Formula  Case  Theory  Remark  Polarisation switching barrier [meV per formula unit]
wurtzite GaN with Zn on 25% of the cation sites and Ti on 25% of the cation sites  stress-free, one quasi-random Ga24Zn12Ti12N48 cell, uniform polarization reversal through the layered hexagonal structure  HSE06 on r2SCAN+rVV10 geometries  not checked against measurements  236.7